First-principles data

Q: What does DD-PBE0 on HSE06 geometries give for a nitrogen dopant on an oxygen site in quartz (silica) (space group P3_221, No. 154) (defect charge 0, electron spin 1/2, point symmetry ~C1)?
A: The net unpaired spin on all nitrogen atoms combined is 0.90 electrons, the net unpaired spin on all oxygen atoms combined is 0.08 electrons and the net unpaired spin on all silicon atoms combined is 0.02 electrons.

Q: What does HSE06 at r2SCAN's lattice give for a nitrogen–vacancy defect pair (N_O–V_O) in alpha-alumina (charge +1, C1 symmetry, local vibrational mode: the only one) (remark: its lab check passed, but had no case like this)?
A: The vibrational frequency in the harmonic approximation is 933 1/cm.

Q: What does B3LYP-D4/C-PCM give for the transition state in the aqueous cleavage of the Ga-N bond of Ga(OH)2(H2O)-NHGa(OH)2(H2O) (a cluster model of GaN) by OH⁻ (3 further explicit waters, etchant at 1 mol/L, hydrolysis; at this point: Ga-N breaks)?
A: The r(Ga–N_leaving) is 2.863 angstrom and the magnitude of the imaginary wavenumber is 76 1/cm.

Task: estimate the B2GP-PLYP-D3(BJ)//ωB97X-D3(BJ) result for gaseous AlMeF2 (name: difluoro(methyl)aluminium).
Answer: first vertical ionization energy 11.92 eV and adiabatic IP 10.68 eV

Q: What does ωB97M-V without VV10//ωB97X-D3(BJ) give for gaseous ScCl3 (name: scandium trichloride) (remark: not checked against measurements)?
A: The rotationally averaged electronic polarisability in the static limit is 11.2 Å3.

Task: estimate the optB88-vdW//rev-vdW-DF2 result for SiFCH3(ads) → SiCH3(ads) + F(ads) on Si-terminated PtSi(011) (axes b < a < c) (remark: the same calculation in rev-vdW-DF2 missed its lab check).
Answer: barrier height from the adsorbed reactant to the transition state 0.46 eV

Task: estimate the ωB97M-V//ωB97X-D3(BJ) result for gaseous VMe (name: methylvanadium).
Answer: ΔE_relax (anion, neutral geometry → anion geometry) -0.01 eV

Task: estimate the HSE06 on r2SCAN geometries result for an O atom (bonded to 2 In and 2 Zn at 2.03 to 2.18 Å) in amorphous In-Ga-Zn oxide (In:Ga:Zn = 1:1:4) (defect-free, quenched sample 2) (remark: such values missed their lab check; a learned potential made the glass).
Answer: ¹⁷O C_Q -2.28 MHz

Task: estimate the HSE06-D3(BJ)//r2SCAN+rVV10 result for the reaction Ga* + 3 F* + Hhfac(g) → Ga vacancy + GaF2(hfac)(g) + HF(g) at a top Ga atom (originally bonded to 5 F) on fivefold-coordinated site on GaF3(01-12) (surface unit cell of 2.01 nm²) (remark: r2SCAN+rVV10 missed its lab check on which materials etch).
Answer: overall ΔE per removed atom 3.41 eV

Q: What does PBE0-D3(BJ) give for gaseous SiF4(py) (py: pyridine)?
A: The molecular dipole is 7.88 D, the highest occupied molecular orbital eigenvalue, ε_HOMO is -8.72 eV, the calculated E_gap (HOMO-LUMO) is 6.60 eV, the ZPE is 273.9 kJ/mol, the absolute entropy at 298 K (standard state) is 417 J/(mol K) and the strongest IR band position (harmonic) is 850 1/cm.

Q: What does r2SCAN+rVV10 give for the band of the O-H stretch of weakly hydrogen-bonded OH bonded to two Hf (2 modes per cell) at the reacting site after the step O-H* + HfCl4 → O-HfCl3* + HCl on hydroxylated monoclinic HfO2(001), with 7.6 bridging OH per nm² (1.1 nm² cell) (remark: such values missed their lab check in r2SCAN+rVV10; the product may have lower forms)?
A: The intensity-weighted ⟨ν̃_harm⟩ is 3742 1/cm and the harmonic wavenumber ν̃ of the deuterated analogue (D instead of H) is 2725 1/cm.

Q: What does RPBE//r2SCAN+rVV10 give for the reaction Al(NMe2)* + 2 F* → AlF2(NMe2)(g) at the added Al atom (originally bonded to 5 F) on α-AlF3(01-12) carrying one AlF3 adspecies (surface unit cell of 1.92 nm²) (remark: not checked against measurements)?
A: The desorption energy of the etching product is 1.80 eV.

Task: estimate the HSE06 result for Ta-doped t-ZrO2 (P42/nmc) with 12.5% of cation sites substituted and 3.12% of cation sites vacant for charge compensation (zero stress, one Zr27Ta4O64 special quasirandom structure (SQS)) (remark: the same calculation in r2SCAN+rVV10 missed its lab check; the tetragonal cell is distorted, and is tetragonal only on average).
Answer: average clamped static dielectric constant 37.4, lowest principal static dielectric constant at constant strain 22.7, median principal value of the static relative permittivity tensor, constant strain 39.6 and largest principal static ε_r at constant strain 50.0

Q: What does ωB97M-V/SMD//B3LYP-D4 give for the first intermediate in the aqueous cleavage of the Si-O bond of Si(NH2)3-OSiH3 (a cluster model of silicon oxynitride) by H3PO4 (3 further explicit waters, etchant at 1 mol/L, associative path; at this point: adduct)?
A: The WBI(Si–O_leaving) is 0.68, the IAO atomic charge at the Si centre is 1.77 e and the IAO charge on the leaving O is -1.02 e.

Task: estimate the transition-state theory on ωB97M(2)//PBE0-D3(BJ) result for the gas-phase reaction SiMe3(OMe) + H2O → SiMe2(OH)(OMe) + CH4 (remark: not checked against measurements; the barrier from the reactants' complex may be much higher).
Answer: log10 of the rate per molecule in s⁻¹ at a co-reactant partial pressure of 100 Pa and 200 °C -18.6, log10 of the rate per molecule in s⁻¹ at a co-reactant partial pressure of 100 Pa and 300 °C -15.0 and log10 of the rate per molecule in s⁻¹ at a co-reactant partial pressure of 100 Pa and 400 °C -12.5

Q: What does CCSD(T)//ωB97X-D3(BJ) give for the gas-phase ion-pair formation e⁻ + BiMe → Bi⁺ + CH3⁻ + e⁻ (remark: not checked against measurements; an atom's spin-orbit lowering may be too small)?
A: The thermochemical threshold at 0 K is 8.91 eV.

Q: What does DD-PBE0 give for the O-site N dopant in a-In2O3 (on a fourfold-coordinated O site with In neighbors at 2.06, 2.08, 2.19 and 2.24 Å in the defect-free host) (remark: a learned potential made the glass; not checked against measurements, and a related check on crystals missed; a single hole may be bound too weakly; one site in one model)?
A: The (+/0) level's depth below the conduction band minimum is 0.61 eV, the (0/-) level's depth below the conduction band minimum is 0.99 eV, the (+/0) level relative to the valence band maximum is 2.11 eV and the (0/-) level relative to the valence band maximum is 1.73 eV.

Q: What does PBEsol on HSE06 geometries give for an indium–silicon defect pair (In_Si–Si_i) in silicon (net charge 0, electron spin 1/2, roughly Cs local symmetry) (remark: probably depends on the cell's size)?
A: The net unpaired spin on all indium atoms combined is 0.03 electrons and the net unpaired spin on all silicon atoms combined is 0.97 electrons.

Task: estimate the r2SCAN+rVV10 result for a free-standing (-111) film of 2 cation layers cut from monoclinic (P21/c) ZrO2 (with 4 × (O replaced by 2 F) on each face per 44 Å² cell) (remark: not checked against measurements; it may have no barrier to the lower form; only metastable).
Answer: average bond length of 3-fold coordinated O at the surface with the lower vacuum level 2.12 angstrom, mean Bader partial charge of O with cation coordination number 3 at the lower-vacuum-level termination -1.29 e, average bond length of 4-fold coordinated O at the surface with the lower vacuum level 2.20 angstrom and mean Bader partial charge of O with cation coordination number 4 at the lower-vacuum-level termination -1.34 e

Q: What does transition-state theory on ωB97M(2)//PBE0-D3(BJ) give for the gas-phase reaction Be(OiPr)2 → Be(OH)(OiPr) + propene (remark: not checked against measurements)?
A: The log10 k∞ (s⁻¹) at 200 °C is -15.9, the log10 k∞ (s⁻¹) at 300 °C is -10.7 and the log10 k∞ (s⁻¹) at 400 °C is -7.1.

Q: What does HISS give for substitutional Si on the C site near the SiO2/4H-SiC(11-20) interface (interface 2, 3.7 Å deep in SiC (4H polytype), site with Si coordination number 4) (remark: one site in one model; a metastable level in HSE06; includes a wider rearrangement of the stack; not converged with the cell's size; its depth differs with its charge; the same calculation in HSE06 missed its lab check)?
A: The (+2/+1) charge transition level above the VBM of 4H-SiC is 2.46 eV.

Q: What does ωB97M-V/SMD//B3LYP-D4 give for HF-induced Ge–H bond breaking in the SiGe model cluster Ge(GeH3)2(SiH3)–H in water (adduct-free direct pathway, 1 M etchant, 3 added explicit waters) (remark: this method missed its lab check; the change with temperature is unreliable; ωB97M-V's barriers for Ge and SiGe are far above those from measured etch rates)?
A: The Gibbs free energy barrier at 80 °C (largest rise from the reactants or any preceding minimum) is 156.1 kJ/mol and the decadic logarithm of the Eyring–Polanyi rate per bond in s⁻¹ at 80 °C with etchant at 1 mol dm⁻³ is -10.2.

Task: estimate the PBEsol result for wurtzite GaN doped with 16.7% La on the cation sites ((0001) film, -3% biaxial strain, one Ga40La8N48 SQS, single-domain) (remark: the same calculation in r2SCAN+rVV10 missed its lab check).
Answer: out-of-plane d33,f of a substrate-clamped film 1.64 pm/V

Task: estimate the HSE06 result for an oxygen–fluorine defect pair (O_C–F_i) in 4H-silicon carbide (4H polytype, charge 0, spin 1/2, on the quasi-cubic site of C, about Cs symmetry, nucleus: Si with 4 C at 1.87 to 1.89 Å, 2.73 Å from the atom with the most spin, mean of 2 alike) (remark: the isotropic part lacks core polarization).
Answer: isotropic hyperfine constant a(²⁹Si) -8.28 MHz and axial spin-dipolar term b of the ²⁹Si A-tensor (A∥ = a_iso + 2b) -1.82 MHz

Task: estimate the rev-vdW-DF2 result for the reaction Ti(NH3)Br3* → Ti(HBr)(NH2)Br2* on N/Ti-terminated TiN(100) (remark: this method missed its lab check; further bonds break past the saddle).
Answer: barrier height from the adsorbed reactant to the transition state 1.84 eV

Task: estimate the r2SCAN+rVV10//rev-vdW-DF2 result for solid In(C9H19N)(C3HF6O)3 (C9H19N has SMILES CC1(C)CCCC(C)(C)N1, C3HF6O has SMILES [O-]C(C(F)(F)F)C(F)(F)F) (crystal of discrete molecules packed in P21/c, 4 f.u. in the primitive cell) (remark: the same calculation in rev-vdW-DF2 missed its lab check on differences between like compounds; melting and decomposition are ignored; a very soft mode may overstate the entropy and pressure).
Answer: log₁₀(P_sat/Pa) at 25 °C -7.9, log₁₀(P_sat/Pa) at 75 °C -4.0, log₁₀(P_sat/Pa) at 125 °C -1.0, log₁₀(P_sat/Pa) at 175 °C 1.3 and temperature at which the vapour pressure of the solid reaches 1 Torr 471 K

Q: What does r2SCAN give for an O atom (bonded to 1 In and 2 Ga; 2.87 Å from the defect) at interstitial H (charge -1; as H on metal; nearest metals Ga at 1.6 Å, Ga at 2.3 Å, In at 2.5 Å, Ga at 3.0 Å and Ga at 3.2 Å) in amorphous InGaZnO4 (cooled at 270 K/ps) (remark: not checked against measurements; a learned potential made the glass; usually not the lowest form at this charge; without the cell's charged background, about 0.2 eV higher per unit of positive charge; with the core hole its sign may differ)?
A: The initial-state ΔBE(O 1s) vs. the O mean in the defect-free film is 0.35 eV and the defect-induced initial-state shift in the O 1s binding energy of the same atom is 0.23 eV.

Q: What does r2SCAN+rVV10 give for Ir adatom on a free-standing 1T-PtSe2 monolayer containing a single top-layer Se vacancy (at the energy maximum along the penetration reaction coordinate) (remark: the spin state depends on the k-mesh)?
A: The μ_Ir (Hirshfeld) is 1.29 Bohr magnetons and the M_tot is 3 Bohr magnetons.

Task: estimate the optB88-vdW//rev-vdW-DF2 result for the reaction Co(CH3C(O)CHC(CH2)O)(acac)* → Co(acac)* + CH3C(O)CHC(CH2)O* on Si-terminated CoSi2(111) (acac: acetylacetonate) (remark: this method puts whole depositions too far uphill).
Answer: energy of reaction with all species adsorbed separately -0.74 eV

Task: estimate the scalar-relativistic MP2 result for an isolated neutral Tc–Ba atom pair (pair energy minus the sum of the isolated-atom energies, lowest state found) (remark: not checked against measurements; far from CCSD(T), as second order isn't enough).
Answer: pair potential V(r) at r = 1.6 Å 15.29 eV and pair potential V(r) at r = 1.8 Å 3.504 eV

Task: estimate the r2SCAN result for Na migration by the vacancy mechanism in MoSi2 (space group I4/mmm) (on Si's site, paired with a vacancy of Si) (remark: not checked against measurements; may not be converged with the cell's size).
Answer: vacancy–solute binding energy, positive for attraction -0.01 eV

Q: What does r2SCAN+rVV10 give for Si substituting for Mo in free-standing monolayer 2H-MoS2 (remark: such values missed their lab check)?
A: The (+/0) level relative to the valence band maximum is -0.08 eV, the (+/0) level's depth below the conduction band minimum is 1.85 eV, the vacuum-aligned ε(+1/0) is -6.24 eV, the (0/-) level relative to the valence band maximum is 1.05 eV, the (0/-) level's depth below the conduction band minimum is 0.72 eV and the vacuum-aligned ε(0/-1) is -5.11 eV.